Calculated properties

Calculations on Cs3Sr2Br7 (space group I4/mmm) with r²SCAN yield a G-modulus of 7 GPa and a Young's modulus of elasticity of 19 GPa.

Calculations on YPd (space group Cmcm) with r²SCAN yield a G-modulus of 28 GPa and a Young's modulus of elasticity of 77 GPa.